First-principles data

Crystal	Theory	Displacement threshold Td [eV]
Si knocked out of Si at +2% strain	PBEsol Born-Oppenheimer dynamics	8.02